Simulation summary

| Formula | Method | Energy depth of the first captured electron [eV] | Lattice relaxation energy for the first electron [eV] | Optical ionization energy of the first trapped electron [eV] | E_binding [eV] |
|---|---|---|---|---|---|
| threefold F beside Sn and Y in ZrO2 at Δμ(O) = −3 eV | VASP (HSE06 single points, Freysoldt) | 0.744 | 1.14 | 1.89 | 0.445 |